DFT results

| Compound | Case | Theory | Remark | BE(Zr 3d5/2) relative to E$_{vac}$ of the surface prior to adsorption (single-line experimental calibration) [eV] |
|---|---|---|---|---|
| bare (001) surface of monoclinic ZrO$_2$ | surface Zr atom (bonded to 5 O, and to S of the adsorbate; 0.8 Å below the adsorbate-free surface's top heavy atom) beside reacted EtSH (split into C2H5S (on Zr) and H (on O)), 0.93 nm⁻² coverage | PBEsol ΔSCF on r2SCAN+rVV10 geometries | its lab check passed, but had no case like this; the surface is metastable, as it has a lower form; its calibration, in a metal, may not carry over; other products may be lower; less sure for a transition metal in a compound | 186.70 |